Simulation summary

bare Ru(0001) slab, surface Ru atom (bonded to 9 Ru, and to 2 C of the adsorbate; 0.1 Å above the adsorbate-free surface's top heavy atom; one of 2 alike) beside intact adsorbed thiophene, adsorption density 0.99 nm⁻² / PBEsol ΔSCF on r2SCAN+rVV10 geometries (remark: its lab check passed, but had no case like this; at best metastable, as a reacted form is lower) / Ru 3d5/2 core-electron binding energy (CEBE) from EF on a scale anchored to one measured line: 279.74 eV / ΔEB(Ru 3d5/2) relative to the substrate line: -0.25 eV